{"formula": "pair of neutral Mo and Ba atoms in vacuum", "case": "most stable electronic state found, plus sign indicates excess positive charge on the Ba side", "xc": "scalar-relativistic r²SCAN", "dipole moment at a separation of 0.35 Å [D]": -4.41, "dipole moment at a separation of 0.4 Å [D]": -4.07, "dipole moment at a separation of 0.45 Å [D]": -3.55, "dipole moment at a separation of 0.5 Å [D]": -3.43, "dipole moment at a separation of 0.6 Å [D]": 1.61, "dipole moment at a separation of 0.7 Å [D]": -0.71}
{"formula": "gaseous RuO(C6H6)", "xc": "ωB97X-D3(BJ)", "dipole moment [D]": 5.50}